[DFT-r2SCAN] Zr3TiMoC5 [Cm], neutral C vacancy (site 3 of 5), 30-atom cell, from the pure elements (remark: doubtful: it includes the strain energy of another functional's geometry): defect formation energy = 0.87 eV
[PET-MAD-S 1.6 (machine-learned potential)] MgY3Ir2RhZn2 [Amm2, orthorhombic], neutral rhodium-on-yttrium antisite (site 1 of 2), 36-atom cell, μ_i = μ_i(pure element): defect formation energy = 2.90 eV
[DFT-HSE06] ordered In4.5Ga0.5Sn [P4/mmm, tetragonal], neutral indium-on-tin antisite, 24-atom cell, μ_i = μ_i(pure element) (remark: doubtful: it includes the strain energy of another functional's geometry): defect formation energy = -0.15 eV
[DFT-r2SCAN] NbTi2C3 [P-3m1], neutral Ti vacancy, 24-atom cell, from the pure elements: defect formation energy = 8.03 eV
[DFT-PBEsol] ordered ScVGe0.5Si0.5 [P4mm, tetragonal], neutral scandium vacancy defect (9-fold site), 24-atom cell, μ_i = μ_i(pure element): defect formation energy = 3.61 eV
[r²SCAN+D3(BJ)-ATM] Y3Pt4Ge4 [C2/m, monoclinic], neutral yttrium interstitial, 33-atom cell, μ_i = μ_i(pure element) (remark: doubtful: it includes the strain energy of another functional's geometry): defect formation energy = 2.04 eV
[SevenNet-0 (machine-learned potential)] Na2MnSiSe4 [P-4], neutral Na vacancy (site 1 of 3), 32-atom cell, from the pure elements: defect formation energy = 1.67 eV
[MACE-MPA-0 (machine-learned potential)] CaFe2Al3 [Cmcm, orthorhombic], neutral calcium vacancy defect, 24-atom cell, μ_i = μ_i(pure element): defect formation energy = 2.03 eV
[DFT-PBEsol] Mo3Rh5 [Amm2], neutral Rh-on-Mo antisite (site 3 of 3), 32-atom cell, Rh-rich: defect formation energy = -0.38 eV
[DFT-HSE06] In5AlP5Sb [P3m1, trigonal], neutral aluminum vacancy defect, 48-atom cell, μ_i = μ_i(pure element) (remark: doubtful: it includes the strain energy of another functional's geometry): defect formation energy = 4.28 eV
[r²SCAN-L] La2GeS5 [Pbam, orthorhombic], neutral germanium vacancy defect, 32-atom cell, μ_i = μ_i(pure element) (remark: doubtful: it includes the strain energy of another functional's geometry): defect formation energy = 2.47 eV
[DFT-r2SCAN] BaOsBiO6 [P312, trigonal], neutral oxygen interstitial, 27-atom cell, μ_i = μ_i(pure element) (remark: doubtful): defect formation energy = -0.27 eV
[optB88-vdW] MgHg3Te4 [Pmn21], neutral Te vacancy (site 1 of 3), 32-atom cell, from the pure elements (remark: doubtful: it includes the strain energy of another functional's geometry): defect formation energy = 1.10 eV
[DFT-r2SCAN] InAuNiSn [P3m1, trigonal], neutral nickel vacancy defect (next to 2 Au and 6 Sn), 36-atom cell, μ_i = μ_i(pure element): defect formation energy = 0.86 eV
[r²SCAN+D3(BJ)] PtSeTe [P3m1, trigonal], neutral selenium-on-platinum antisite (site 2 of 5), 45-atom cell, μ_i = μ_i(pure element): defect formation energy = 1.73 eV
[r²SCAN+SOC] ordered Cd0.5Hg0.5S0.25Te0.75 [Pmm2, orthorhombic], neutral hydrogen interstitial, 32-atom cell, μ_i = μ_i(pure element) (remark: doubtful: it includes the strain energy of another functional's geometry): defect formation energy = 0.95 eV
[PET-MAD-S 1.6 (machine-learned potential)] Cu3Si2 [R-3m, rhombohedral], neutral copper vacancy defect (next to 6 Cu and 6 Si), Si-rich limit, 35-atom supercell: defect formation energy = 0.56 eV
[DFT-PBEsol] Ag4Al3 [Immm, orthorhombic], neutral silver vacancy defect (next to 6 Ag and 6 Al), Ag-rich limit, 35-atom supercell: defect formation energy = 0.91 eV
[rVV10] ordered MoS0.5Te1.5 [P3m1, trigonal], neutral oxygen interstitial, 36-atom cell, μ_i = μ_i(pure element): defect formation energy = 0.60 eV
[OFR2] GaAl4Se7 [Pmn2_1, orthorhombic], neutral aluminum-on-selenium antisite (site 1 of 4), 24-atom cell, μ_i = μ_i(pure element) (remark: doubtful: it includes the strain energy of another functional's geometry): defect formation energy = 1.69 eV
[rVV10] C3Se2Cl4 [P21/m], neutral Cl-on-Se antisite, 36-atom cell, from the pure elements: defect formation energy = 0.78 eV
[SevenNet-l3i5 (machine-learned potential)] LaZnRhGe2 [I-4m2], neutral Ge vacancy, 25-atom cell, from the pure elements: defect formation energy = 0.44 eV
[BEEF-vdW] CaCoOS [Cmc21], neutral Co interstitial, 32-atom cell, from the pure elements (remark: doubtful: it includes the strain energy of another functional's geometry): defect formation energy = 2.33 eV
[DFT (LDA)] rubidium hexafluorobismuthate [R-3, rhombohedral], neutral fluorine vacancy defect, 24-atom cell, μ_i = μ_i(pure element) (remark: doubtful: it includes the strain energy of another functional's geometry): defect formation energy = 2.10 eV
[SOGGA] ferrous sulfate [Pnma, orthorhombic], neutral lithium interstitial, 48-atom cell, μ_i = μ_i(pure element) (remark: doubtful: it includes the strain energy of another functional's geometry): defect formation energy = -1.34 eV
[DFT-r2SCAN] CaBi [P4/mmm, tetragonal], neutral bismuth vacancy defect, Bi-rich limit, 32-atom supercell (remark: doubtful): defect formation energy = 0.86 eV
[DFT-HSE06] La2NiN2 [I4/mmm, tetragonal], neutral nickel vacancy defect, 25-atom cell, μ_i = μ_i(pure element) (remark: doubtful: it includes the strain energy of another functional's geometry): defect formation energy = 1.49 eV
[DFT-HSE06] Ti3IrRhIn3 [P-6, hexagonal], neutral titanium vacancy defect, 24-atom cell, μ_i = μ_i(pure element) (remark: doubtful: it includes the strain energy of another functional's geometry): defect formation energy = 2.83 eV
[SevenNet-0 (machine-learned potential)] ordered PbSn2S1.5Se1.5 [P3m1, trigonal], neutral sulfur-on-tin antisite (site 4 of 4), 36-atom cell, μ_i = μ_i(pure element): defect formation energy = 1.01 eV
[DFT-PBEsol] ScNi2Si [P63/mmc], neutral Si-on-Ni antisite, 32-atom cell, from the pure elements: defect formation energy = 0.25 eV
[DFT-PBEsol] MnHfAs2O8 [I-4m2, tetragonal], neutral arsenic vacancy defect (site 1 of 2), 36-atom cell, μ_i = μ_i(pure element) (remark: not the ground state): defect formation energy = 4.02 eV
[DFT-r2SCAN] ordered In0.2Ga0.8P0.4Sb0.6 [R3m, rhombohedral], neutral gallium vacancy defect (site 1 of 4), 30-atom cell, μ_i = μ_i(pure element): defect formation energy = 2.32 eV